First-principles data

r²SCAN+rVV10 predicts that an Al atom (in C4H10AlO; bonded to O and C, and to Cl of the surface) of reacted AlMe2(OiPr) (split into C4H10AlClO (with Cl from the slab, with no bond to the surface) and CH3 (on Si)) on Si(100)-(2×1) with two Cl atoms per dimer, one at each end (surface coverage 0.85 nm⁻²) (remark: other products may be lower) has an interatomic distance between bonded Al and O atoms of 1.68 Å, an interatomic distance between bonded Al and C atoms of 1.93 Å, a bond length between adsorbate Al and surface Cl of 2.11 Å and a vertical distance above the highest heavy atom of the adsorbate-free surface of 2.9 Å.
r²SCAN+rVV10 predicts that the reaction HF(g) → HF(surface, split or whole) on Si₀.₅Ge₀.₅(100)-(2×1) with one H per dimer atom, after adsorption of 3.3 HF per nm² (periodic surface cell, 1.23 nm² in area) (remark: this method missed its lab check on metals; a rebuilt layer, which a real surface needn't reach; one random arrangement of the alloy) has an avg. reaction energy, zero to current coverage of -1.33 eV and an interval-averaged reaction energy (coverage from 2.4/nm² to the current coverage) of -1.03 eV.
DFT-HSE06 gives substitutional tin on the titanium site (Sn_Ti) in rutile TiO₂ in P4₂/mnm (chemical potentials referenced to the elemental phases) (remark: not converged with the cell's size; a hybrid suits this metal reservoir poorly; not checked against measurements) a defect formation energy at the valence band maximum (q = +1) of 4.58 eV.
transition-state theory on HSE06-D3(BJ)//r²SCAN+rVV10 predicts that the reaction Ru(chd)(CO)3 → Ru(chd)(CO)2* + CO (Ru(chd)(CO)3 = tricarbonyl(1,3-cyclohexadiene)ruthenium) at a full inhibitor layer of acetic acid (bound by AcOH + OH* → C2H3O2* + H2O; 3.4 per nm²) on amorphous SiO2 with 4.1 OH per nm² (1.45 nm² cell, gas at 10 Pa) (remark: not checked against measurements; one patch of a glass that a learned potential made; the slab has a lower form; with estimated vibrations) has an Arrhenius activation energy of the reaction from the adsorbed state at 250 °C of 1.62 eV, a log k (base 10, k in s⁻¹) for the surface reaction from the adsorbed state at 250 °C of -1.6, a log10 of the rate constant of the reverse reaction in s⁻¹ at 250 °C of 10.6, a −k_B d ln k_des/d(1/T) of the gaseous product at 250 °C of 0.26 eV, a log10(k_des/s⁻¹) of the gaseous product at 250 °C of 11.0 and a log10 of the reaction probability at 250 °C of -13.7.